* YTiNO2 (I212121): PBEsol Θ_D (elastic) 638.5 K
* NiV2O6 (C2/m): PBEsol Θ_D (elastic) 374.2 K
* SrLaAgS3 (C2/m): PBEsol Θ_D (elastic) 268.1 K
* Mg2AlIn3O8 (R-3m): PBEsol Θ_D (elastic) 508.6 K
* Au3NbS3Te (R3m): PBEsol Θ_D (elastic) 190.6 K
* Ta3NbW4 (Cmmm): PBEsol Θ_D (elastic) 272.6 K
* Ta3Nb3Ir2 (Pmm2): PBEsol Θ_D (elastic) 368.3 K
* Rb2CaPbO4 (P2/m): SevenNet-l3i5 (machine-learned potential) Θ_D (elastic) 317.6 K